With rev-vdW-DF2, we obtain for the reaction HCOOH* → HCO* + OH* on Ru(10-15) precovered with 2.4 Me-amd per nm² (1.69 nm² cell, Me-amd: N,N'-dimethylacetamidinate) (remark: this method missed its lab check on clean surfaces' barriers; the clean surface's cell may differ in width) a ΔETS relative to the clean surface (gas-phase reference for both) of 0.30 eV.

Calculations on the reaction Rh(EtCp)(cod)* → Rh(EtCp)* + cod* on Rh(111) precovered with 10.2 H per nm² (1.57 nm² cell, cod: 1,5-cyclooctadiene) with RPBE//rev-vdW-DF2 (remark: DFT didn't follow the whole path; the clean surface's value is doubtful) yield a ΔETS relative to the clean surface (gas-phase reference for both) of 0.16 eV.

Calculations on the loss of one Cl atom from adsorbed MoCl4 to the Mo(110) surface, leaving MoCl3* and Cl*, at a NH precoverage of 7.1 per nm² (A = 1.12 nm²) with optB88-vdW//rev-vdW-DF2 (remark: the same calculation in rev-vdW-DF2 missed its lab check on clean surfaces' barriers; the layer has a lower arrangement that the search missed; the layer rearranges into a higher form than its reference, and a lower one may exist; the search may have missed a lower arrangement of the layer) yield a ΔETS relative to the clean surface (gas-phase reference for both) of 1.01 eV.